## InGaZnO4 in the amorphous phase, O atom (neighbours Zn at 1.97 Å (which has 4 O), Ga at 1.99 Å (5 O), In at 2.13 Å (5 O), Zn at 2.16 Å (5 O)), defect-free, melt-quenched sample 2, broadened by 1 eV, energy scale aligned to the experimental peak of ZnO
r²SCAN with a full core hole results
remark: not checked against measurements; a learned potential made the glass
peak absorption cross section at the oxygen K edge (1st peak out of 4): 0.82 Mb
peak absorption cross section at the oxygen K edge (2nd peak out of 4): 1.23 Mb
absolute height of the 3rd of 4 oxygen K-edge absorption peaks: 0.73 Mb
O K-edge XAS intensity at the top of peak 4 of 4 (as a cross section): 0.67 Mb